{"formula": "an adatom of Zr on free-standing monolayer 2H-MoS2", "xc": "HSE", "remark": "the same atoms are lower as another defect; such sites, shapes and spins missed their lab check", "distance from the Zr atom to its nearest neighbour, S (charge -1) [Å]": 2.31, "height of the Zr atom above the sheet's outer atomic plane (charge -1) [Å]": 1.17, "Bader charge of the Zr atom (charge -1) [e]": 1.47}